Relaxed structures from a DFT study of Y on Ga's site at the threading mixed (a+c) dislocation in GaN (P63mc)

They can include metastable forms and reference structures, such as a clean host or a free molecule. Learned potentials proposed many of the starting structures, and made any amorphous part.

The defect in the dipole's cell (Ga335N336Y), relaxed in r2SCAN:
672
Lattice="19.2073 -19.3712 2.4399 18.9034 19.3712 -3.2153 0 0 10.3674" pbc="T T T"
N 21.717 9.216 -1.775
N 16.992 11.97 -1.845
N 23.348 11.998 -1.793
N 15.585 14.813 -1.776
N 20.19 11.979 -1.749
N 18.773 14.759 -1.644
N 21.943 14.762 -1.63
Ga 28.035 7.467 -1.524
Ga 13.707 10.113 -1.51
Ga 15.307 7.267 -1.363
Ga 26.451 10.174 -1.379
N 20.643 17.536 -1.425
N 17.477 17.563 -1.433
Ga 16.912 10.099 -1.255
Ga 15.384 12.921 -1.284
Ga 24.909 7.435 -1.21
Ga 23.303 10.163 -1.18
Ga 24.945 12.922 -1.186
Ga 26.608 4.734 -1.146
Ga 18.553 7.341 -1.132
Ga 21.756 7.392 -1.086
Ga 20.124 10.129 -1.14
Ga 18.599 12.891 -1.112
Ga 21.788 12.908 -1.083
Ga 17.204 15.686 -0.978
Ga 20.33 4.612 -0.913
Ga 23.496 4.662 -0.945
Ga 20.385 15.671 -0.927
Ga 28.595 2.115 -0.808
Ga 25.429 1.954 -0.703
Ga 19.094 18.447 -0.707
Ga 35.342 0.964 -0.634
Ga 32.198 1.257 -0.624
Ga 19.135 1.822 -0.624
Ga 22.289 1.873 -0.637
Ga 27.293 -0.723 -0.379
N 32.6 4.817 -0.409
Ga 24.192 -0.876 -0.333
N 7.08 4.64 -0.272
Ga 12.849 0.536 -0.124
Ga 34.174 3.779 -0.13
N 10.355 4.571 -0.1
Ga 26.188 -3.629 0.012
Ga 9.882 0.841 0.035
Ga 6.733 0.913 0.044
N 8.863 7.391 -0.047
Y 29.707 -3.319 0.137
Ga 3.57 0.92 0.055
N 10.529 10.191 0.126
N 29.526 4.836 0.233
N 12.123 7.311 0.241
N 31.67 -4.538 0.282
Ga 16.791 -3.798 0.314
Ga 5.443 3.696 0.269
Ga 8.654 3.663 0.34
Ga 28.015 -6.346 0.366
N 13.726 4.396 0.421
N 27.97 7.49 0.417
Ga 7.209 6.468 0.465
N 13.736 10.15 0.459
Ga 11.928 3.571 0.568
Ga 31.186 4.184 0.62
N 15.335 7.266 0.608
N 26.403 10.194 0.565
N 12.206 -4.766 0.722
Ga 10.427 6.408 0.656
N 24.887 7.425 0.736
N 16.926 10.111 0.709
N 15.388 12.95 0.68
Ga 15.402 -6.584 0.828
Ga 31.358 -6.385 0.839
N 26.585 4.699 0.797
N 18.568 7.325 0.83
N 20.12 10.134 0.816
N 23.28 10.172 0.769
N 18.584 12.912 0.847
N 24.897 12.953 0.762
N 10.647 -7.429 0.876
N 17.127 4.496 0.932
Ga 29.595 6.638 0.862
N 21.758 7.377 0.868
Ga 12.085 9.192 0.895
N 21.757 12.931 0.87
N 33.52 -1.685 1.009
N 20.358 4.58 1.047
N 23.517 4.628 1.006
Ga 13.676 6.279 1.036
Ga 28.015 9.291 1.05
N 17.146 15.719 0.981
N 20.335 15.704 1.028
Ga 13.712 12.031 1.117
N 7.555 -7.379 1.23
Ga 13.848 -4.056 1.182
N 30.404 -1.185 1.18
N 28.713 2.012 1.157
Ga 15.289 9.156 1.212
N 19.042 18.49 1.247
Ga 12.28 -6.578 1.328
N 9.23 -4.661 1.263
Ga 33.212 -3.59 1.284
N 35.351 1.011 1.325
N 32.173 1.262 1.331
N 19.166 1.778 1.335
N 22.332 1.836 1.32
N 25.509 1.881 1.257
Ga 26.496 6.543 1.3
Ga 24.879 9.257 1.335
N 16.008 1.635 1.353
Ga 28.176 3.842 1.379
Ga 16.957 6.389 1.413
Ga 18.518 9.192 1.415
Ga 16.948 11.971 1.372
Ga 23.346 11.996 1.441
Ga 15.456 14.787 1.428
Ga 10.695 -9.23 1.488
N 6.169 -4.603 1.495
Ga 23.368 6.484 1.514
Ga 21.721 9.226 1.457
Ga 20.167 11.975 1.478
N 11.202 -1.983 1.563
N 24.24 -0.92 1.622
N 27.404 -0.865 1.595
Ga 15.595 3.508 1.586
Ga 20.191 6.448 1.551
Ga 18.716 14.741 1.578
Ga 21.912 14.748 1.6
N 8.061 -1.846 1.684
N 14.76 -1.368 1.703
N 17.899 -1.058 1.721
N 21.076 -0.964 1.659
Ga 35.148 -0.88 1.744
Ga 18.807 3.648 1.745
Ga 25.128 3.737 1.671
Ga 9.168 -6.498 1.774
Ga 10.834 -3.82 1.847
N 4.902 -1.829 1.763
Ga 32.046 -0.663 1.85
N 12.831 0.569 1.806
Ga 21.992 3.699 1.764
N 34.123 3.826 1.803
Ga 17.426 17.529 1.788
Ga 20.604 17.513 1.802
N 23.031 -3.709 1.944
N 19.872 -3.75 2.018
N 26.258 -3.679 1.986
N 3.595 0.945 2.01
N 6.757 0.942 1.998
N 9.896 0.884 1.987
Ga 23.975 0.954 2.035
Ga 27.191 1.032 1.969
N 23.068 -14.726 2.127
Ga 7.773 -3.704 2.133
Ga 17.667 0.829 2.103
Ga 20.805 0.911 2.074
Ga 30.481 1.887 2.116
Ga 33.833 1.961 2.112
N 19.898 -14.723 2.19
N 21.623 -6.488 2.188
N 24.818 -6.461 2.175
Ga 14.653 0.575 2.25
N 5.468 3.721 2.227
N 21.629 -11.982 2.272
N 24.826 -11.973 2.26
N 23.269 -9.226 2.266
N 26.485 -9.211 2.335
N 28.056 -6.441 2.338
N 16.771 -3.883 2.251
Ga 4.642 -3.688 2.258
N 8.684 3.7 2.302
N 16.784 -14.659 2.377
N 18.475 -11.97 2.426
N 20.094 -9.248 2.358
N 18.476 -6.538 2.368
N 29.614 -3.713 2.377
Ga 19.552 -1.884 2.437
Ga 22.715 -1.837 2.378
Ga 25.885 -1.793 2.353
Ga 29.055 -1.743 2.409
Ga 12.878 -1.4 2.406
Ga 9.707 -1.001 2.387
N 31.041 3.789 2.445
N 7.232 6.489 2.425
Ga 19.611 -18.454 2.526
Ga 16.39 -2.036 2.531
Ga 3.354 -0.922 2.494
Ga 6.524 -0.928 2.454
N 11.959 3.596 2.526
N 16.942 -9.252 2.612
N 10.463 6.428 2.623
Ga 21.475 -15.685 2.726
N 15.346 -11.923 2.737
Ga 21.492 -4.621 2.687
Ga 24.677 -4.58 2.665
Ga 11.563 1.698 2.719
Ga 2.044 1.846 2.735
Ga 8.385 1.819 2.731
Ga 5.212 1.852 2.716
Ga 18.338 -15.681 2.833
Ga 23.24 -7.368 2.846
N 15.343 -6.558 2.766
N 31.363 -6.347 2.788
Ga 27.948 -4.554 2.831
Ga 32.683 4.668 2.848
N 29.543 6.555 2.8
Ga 20.063 -12.921 2.939
Ga 23.222 -12.909 2.857
Ga 21.698 -10.153 2.939
Ga 24.872 -10.13 2.921
Ga 20.091 -7.41 2.949
Ga 26.438 -7.339 2.912
Ga 18.389 -4.683 2.855
N 12.118 9.191 2.868
N 13.791 -9.234 3.001
N 13.729 -3.778 3.001
Ga 7.098 4.615 2.95
N 13.735 6.291 3.014
N 27.971 9.255 2.989
Ga 18.555 -10.163 3.114
Ga 28.084 -10.118 3.055
Ga 10.358 4.53 3.112
N 13.734 12.05 3.089
Ga 16.941 -12.887 3.168
N 12.207 -11.884 3.185
Ga 16.972 -7.437 3.23
Ga 29.681 -7.292 3.178
N 33.117 -3.557 3.233
N 26.445 6.498 3.243
Ga 8.851 7.381 3.17
N 15.319 9.158 3.181
N 12.217 -6.523 3.267
Ga 15.32 -4.719 3.325
N 28.089 3.753 3.321
N 24.854 9.239 3.281
Ga 10.493 10.196 3.342
N 16.969 11.987 3.34
Ga 15.42 -10.133 3.438
N 10.637 -9.199 3.43
Ga 31.302 -4.423 3.382
N 16.983 6.372 3.378
N 18.533 9.19 3.376
N 21.715 9.217 3.409
N 20.181 11.983 3.435
N 23.344 11.999 3.391
N 15.483 14.834 3.399
N 15.536 3.516 3.526
Ga 29.664 4.779 3.499
N 20.181 6.426 3.507
N 23.335 6.455 3.463
Ga 12.08 7.292 3.45
N 18.741 14.765 3.538
Ga 13.845 -12.771 3.577
N 25.059 3.695 3.614
N 21.932 14.764 3.553
Ga 13.843 -7.439 3.663
N 9.107 -6.458 3.717
N 35.097 -0.826 3.699
N 18.764 3.618 3.702
N 21.94 3.659 3.717
Ga 13.76 4.412 3.654
Ga 28.034 7.464 3.662
Ga 13.688 10.147 3.654
N 17.448 17.569 3.747
N 10.738 -3.737 3.782
N 32.05 -0.581 3.789
Ga 15.301 7.278 3.816
Ga 26.45 10.172 3.805
N 20.631 17.536 3.758
Ga 12.268 -10.094 3.856
N 27.066 1.003 3.917
Ga 16.903 10.11 3.925
Ga 15.354 12.94 3.896
Ga 12.354 -4.723 3.968
N 20.743 0.861 4.027
N 23.893 0.903 3.989
N 30.295 1.398 3.952
Ga 26.606 4.728 4.04
Ga 18.55 7.345 4.05
Ga 24.908 7.433 3.974
Ga 20.121 10.132 4.042
Ga 23.302 10.163 4.003
Ga 24.943 12.921 3.998
Ga 10.712 -7.408 4.121
N 7.704 -3.655 4.079
N 17.615 0.787 4.052
N 33.836 2.076 4.06
Ga 17.082 4.549 4.144
Ga 21.755 7.391 4.097
Ga 18.586 12.896 4.07
Ga 21.783 12.909 4.1
N 4.585 -3.648 4.208
Ga 33.441 -1.75 4.201
N 14.614 0.547 4.183
Ga 23.498 4.656 4.237
Ga 17.162 15.694 4.189
N 22.646 -1.891 4.33
N 25.798 -1.847 4.303
N 28.929 -1.719 4.312
N 12.823 -1.327 4.341
N 9.647 -0.95 4.346
Ga 20.33 4.612 4.27
Ga 20.37 15.672 4.253
N 19.494 -1.94 4.39
N 3.299 -0.881 4.448
N 6.464 -0.881 4.41
Ga 28.568 2.094 4.386
N 19.629 -18.423 4.482
Ga 7.578 -7.377 4.472
Ga 9.257 -4.687 4.508
N 16.384 -2.116 4.481
Ga 22.29 1.869 4.545
Ga 25.436 1.929 4.471
Ga 19.081 18.448 4.475
N 21.431 -4.667 4.638
N 24.622 -4.622 4.622
Ga 35.336 0.96 4.552
Ga 32.222 1.224 4.578
Ga 15.984 1.71 4.575
Ga 19.135 1.822 4.559
N 21.49 -15.662 4.679
Ga 6.158 -4.618 4.732
Ga 30.29 -0.489 4.659
N 11.499 1.782 4.677
N 1.995 1.887 4.689
N 5.168 1.892 4.671
N 8.345 1.866 4.687
N 18.334 -15.651 4.783
N 23.23 -12.893 4.812
N 23.216 -7.389 4.802
N 18.307 -4.744 4.799
N 27.875 -4.567 4.787
Ga 11.149 -2.071 4.796
Ga 27.298 -0.773 4.803
N 32.552 4.767 4.777
N 20.051 -12.907 4.889
N 21.681 -10.154 4.891
N 24.879 -10.125 4.879
N 20.042 -7.434 4.896
N 26.443 -7.35 4.878
Ga 8.028 -1.88 4.911
Ga 14.732 -1.285 4.94
Ga 17.877 -0.997 4.943
Ga 21.046 -0.926 4.885
Ga 24.198 -0.885 4.85
N 7.079 4.642 4.912
N 28.112 -10.113 5.023
Ga 4.869 -1.851 4.991
N 16.9 -12.878 5.11
N 18.514 -10.169 5.059
Ga 12.849 0.536 5.06
Ga 34.16 3.77 5.056
N 10.354 4.573 5.083
N 8.864 7.399 5.138
Ga 18.088 -17.516 5.241
N 16.899 -7.475 5.173
N 29.719 -7.289 5.156
Ga 22.997 -3.677 5.167
Ga 26.186 -3.627 5.205
Ga 9.881 0.841 5.219
Ga 3.567 0.92 5.238
Ga 6.732 0.914 5.227
N 15.2 -4.813 5.262
Ga 19.855 -3.712 5.25
N 10.536 10.213 5.316
Ga 19.947 -14.761 5.424
Ga 23.102 -14.752 5.357
N 15.355 -10.167 5.379
Ga 21.621 -6.463 5.421
Ga 24.798 -6.429 5.404
N 31.318 -4.394 5.367
Ga 29.444 -3.568 5.446
N 29.546 4.814 5.428
N 12.121 7.313 5.424
N 13.755 -12.861 5.517
Ga 21.657 -11.993 5.504
Ga 24.836 -11.978 5.487
Ga 23.274 -9.215 5.495
Ga 16.791 -3.8 5.498
Ga 5.442 3.697 5.453
Ga 8.653 3.664 5.524
Ga 16.845 -14.727 5.614
Ga 20.118 -9.242 5.594
Ga 26.472 -9.192 5.557
N 13.767 -7.478 5.603
Ga 18.495 -6.512 5.61
Ga 28.015 -6.383 5.572
N 13.724 4.396 5.603
Ga 7.21 6.472 5.649
N 27.976 7.483 5.6
N 13.747 10.129 5.628
Ga 18.52 -11.995 5.665
N 26.406 10.192 5.748
N 12.206 -10.133 5.795
Ga 11.926 3.571 5.751
Ga 10.427 6.409 5.84
N 15.337 7.26 5.789
Ga 16.984 -9.271 5.855
Ga 31.294 -6.287 5.941
N 12.206 -4.768 5.905
Ga 31.175 4.075 5.876
N 24.886 7.429 5.919
N 16.929 10.108 5.891
N 15.406 12.952 5.871
N 24.9 12.952 5.946
Ga 15.398 -11.98 5.982
Ga 15.4 -6.586 6.012
N 26.58 4.709 5.98
Ga 29.603 6.622 6.049
N 18.567 7.324 6.013
N 20.121 10.133 5.999
N 23.28 10.172 5.953
N 18.593 12.913 6.03
N 10.646 -7.431 6.059
N 17.125 4.495 6.114
N 21.756 7.38 6.05
Ga 12.085 9.191 6.079
N 21.761 12.931 6.053
Ga 13.847 -9.267 6.246
N 33.455 -1.665 6.171
N 20.354 4.582 6.23
N 23.506 4.637 6.186
Ga 13.675 6.277 6.219
Ga 28.019 9.286 6.233
N 17.201 15.731 6.151
N 20.353 15.707 6.208
N 28.629 2.036 6.326
Ga 13.766 11.96 6.308
Ga 12.274 -11.926 6.428
N 7.554 -7.38 6.414
N 9.228 -4.662 6.447
Ga 13.848 -4.058 6.366
Ga 33.09 -3.553 6.416
N 25.461 1.91 6.427
Ga 15.3 9.139 6.395
N 19.055 18.494 6.429
Ga 12.28 -6.579 6.512
N 35.349 1.022 6.512
N 32.238 1.353 6.501
N 16.004 1.634 6.536
N 19.158 1.779 6.518
N 22.315 1.842 6.501
Ga 26.496 6.549 6.484
Ga 24.88 9.258 6.519
N 30.273 -0.465 6.568
Ga 28.175 3.858 6.57
Ga 16.959 6.385 6.597
Ga 18.522 9.189 6.599
Ga 21.721 9.227 6.64
Ga 16.967 11.962 6.558
Ga 23.349 11.996 6.625
Ga 15.574 14.789 6.627
Ga 10.695 -9.233 6.673
N 6.165 -4.603 6.679
N 11.2 -1.983 6.746
N 27.267 -0.767 6.722
Ga 20.19 6.448 6.734
Ga 23.365 6.49 6.697
Ga 20.174 11.973 6.662
N 21.061 -0.962 6.841
N 24.204 -0.907 6.803
Ga 15.594 3.507 6.77
Ga 18.75 14.741 6.763
Ga 21.924 14.748 6.783
N 4.897 -1.829 6.946
N 8.059 -1.847 6.868
N 14.758 -1.37 6.886
N 17.893 -1.058 6.905
Ga 35.124 -0.869 6.923
Ga 18.804 3.648 6.928
Ga 21.986 3.703 6.947
Ga 25.115 3.757 6.851
Ga 9.168 -6.499 6.958
Ga 10.833 -3.821 7.03
Ga 32.086 -0.588 7.046
N 12.83 0.568 6.989
N 34.14 3.865 6.989
Ga 17.448 17.536 6.976
Ga 20.614 17.514 6.986
N 23.005 -3.706 7.123
N 18.04 -17.464 7.195
N 19.861 -3.75 7.201
N 26.174 -3.645 7.157
N 3.593 0.944 7.193
N 6.756 0.941 7.182
N 9.895 0.883 7.17
Ga 23.949 0.964 7.217
Ga 27.11 1.087 7.156
Ga 30.349 1.486 7.181
N 23.067 -14.725 7.311
Ga 7.771 -3.705 7.317
N 29.324 -3.43 7.323
Ga 17.663 0.828 7.287
Ga 20.794 0.912 7.258
Ga 33.847 2.01 7.312
N 19.894 -14.725 7.374
N 24.828 -11.968 7.445
N 23.27 -9.226 7.449
N 21.621 -6.489 7.373
N 24.818 -6.454 7.363
N 16.766 -3.884 7.435
Ga 4.637 -3.688 7.44
Ga 28.931 -1.554 7.409
Ga 14.651 0.575 7.434
N 5.468 3.721 7.41
N 21.627 -11.982 7.455
N 20.091 -9.251 7.541
N 26.491 -9.195 7.519
N 28.071 -6.39 7.532
Ga 25.843 -1.765 7.545
N 8.684 3.699 7.486
N 16.771 -14.666 7.558
N 18.469 -11.974 7.61
N 18.473 -6.541 7.553
Ga 19.543 -1.884 7.62
Ga 22.694 -1.835 7.56
Ga 12.876 -1.4 7.589
Ga 9.706 -1.002 7.57
Ga 6.522 -0.928 7.637
N 7.234 6.49 7.609
Ga 19.607 -18.456 7.709
Ga 16.386 -2.038 7.715
Ga 3.348 -0.922 7.676
N 11.958 3.594 7.709
N 31.063 3.797 7.694
N 16.936 -9.26 7.796
N 10.463 6.427 7.806
Ga 21.473 -15.685 7.909
N 15.33 -11.942 7.922
N 31.418 -6.357 7.941
Ga 21.478 -4.622 7.872
Ga 24.638 -4.573 7.852
Ga 11.562 1.698 7.903
Ga 2.043 1.845 7.918
Ga 8.384 1.818 7.914
Ga 5.212 1.852 7.899
Ga 18.331 -15.682 8.016
Ga 23.222 -12.907 8.041
Ga 23.24 -7.369 8.031
N 15.341 -6.561 7.95
Ga 18.383 -4.686 8.039
Ga 27.865 -4.458 7.971
Ga 32.678 4.701 8.023
N 29.542 6.568 7.984
Ga 20.06 -12.922 8.123
Ga 21.698 -10.154 8.123
Ga 24.877 -10.122 8.105
Ga 20.089 -7.412 8.133
Ga 26.45 -7.317 8.101
Ga 7.099 4.616 8.134
N 12.124 9.188 8.051
Ga 28.088 -10.107 8.24
N 13.788 -9.238 8.185
N 13.728 -3.78 8.184
N 13.736 6.288 8.197
N 27.97 9.259 8.173
Ga 18.552 -10.166 8.297
Ga 10.358 4.529 8.296
N 13.782 11.988 8.275
Ga 16.935 -12.892 8.351
N 12.203 -11.89 8.366
Ga 16.969 -7.442 8.414
Ga 29.69 -7.261 8.367
N 33.257 -3.527 8.392
N 26.445 6.505 8.427
Ga 8.852 7.382 8.353
N 15.333 9.138 8.366
N 12.217 -6.525 8.451
Ga 15.318 -4.722 8.51
N 28.09 3.77 8.507
N 24.854 9.241 8.465
Ga 10.495 10.199 8.521
Ga 15.413 -10.145 8.621
N 10.639 -9.202 8.613
N 16.987 6.365 8.562
N 23.334 6.46 8.647
Ga 12.08 7.289 8.634
N 18.54 9.183 8.559
N 15.537 3.515 8.71
Ga 29.681 4.774 8.655
N 20.183 6.424 8.691
Ga 13.825 -12.807 8.757
Ga 13.842 -7.443 8.847
Ga 31.825 -4.692 8.778
N 25.053 3.712 8.797
Ga 13.76 4.41 8.839
N 9.108 -6.459 8.901
N 35.121 -0.819 8.877
N 18.765 3.617 8.886
N 21.94 3.662 8.901
Ga 12.268 -10.101 9.041
N 10.738 -3.738 8.965
N 32.086 -0.57 8.971
N 27.051 1.066 9.118
N 30.317 1.429 9.132
Ga 12.353 -4.725 9.152
N 17.615 0.787 9.236
N 20.743 0.864 9.211
N 23.892 0.916 9.175
Ga 10.712 -7.411 9.304
N 7.707 -3.656 9.262
N 28.84 -1.482 9.28
N 33.838 2.087 9.268
Ga 17.084 4.545 9.329
N 4.592 -3.648 9.391
Ga 33.479 -1.714 9.427
N 14.614 0.547 9.366
N 22.643 -1.885 9.515
N 25.794 -1.818 9.504
N 12.824 -1.328 9.525
N 9.648 -0.951 9.53
N 19.493 -1.938 9.575
N 3.305 -0.88 9.63
N 6.467 -0.882 9.593
N 19.628 -18.423 9.665
Ga 7.581 -7.379 9.655
Ga 9.259 -4.688 9.691
N 16.384 -2.115 9.665
N 21.428 -4.664 9.823
N 24.607 -4.612 9.811
Ga 30.272 -0.445 9.791
Ga 15.984 1.71 9.76
N 21.492 -15.662 9.862
Ga 6.162 -4.619 9.915
N 27.834 -4.545 9.931
N 11.5 1.781 9.861
N 1.998 1.887 9.872
N 5.169 1.892 9.854
N 8.346 1.866 9.871
N 18.339 -15.647 9.966
N 23.232 -12.892 9.995
N 23.218 -7.387 9.986
N 18.307 -4.742 9.983
Ga 11.15 -2.072 9.98
N 20.055 -12.904 10.072
N 21.684 -10.152 10.074
N 24.881 -10.124 10.062
N 20.044 -7.431 10.08
N 26.448 -7.349 10.062
Ga 8.03 -1.881 10.095
Ga 14.732 -1.285 10.124
Ga 17.876 -0.996 10.127
Ga 21.044 -0.923 10.07
N 18.518 -10.164 10.242
N 28.116 -10.11 10.206
Ga 4.874 -1.851 10.175
N 16.91 -12.863 10.293
N 29.742 -7.268 10.339
Ga 18.09 -17.513 10.424
N 16.902 -7.47 10.356
N 15.201 -4.811 10.446
Ga 19.854 -3.709 10.435
Ga 22.992 -3.672 10.354
Ga 23.104 -14.752 10.54
Ga 19.951 -14.759 10.607
N 15.361 -10.155 10.561
Ga 21.623 -6.46 10.604
Ga 24.802 -6.424 10.583
N 13.767 -12.829 10.695
Ga 21.66 -11.991 10.688
Ga 24.838 -11.977 10.67
Ga 23.277 -9.214 10.679
Ga 26.475 -9.189 10.74
Ga 16.858 -14.709 10.8
Ga 18.527 -11.988 10.849
Ga 20.122 -9.239 10.778
N 13.768 -7.475 10.787
Ga 18.498 -6.509 10.793
N 12.207 -10.126 10.98
Ga 16.989 -9.264 11.037
Ga 15.406 -11.966 11.161
Ga 13.849 -9.263 11.428
Ga 12.276 -11.92 11.608
N 18.045 -17.46 12.378
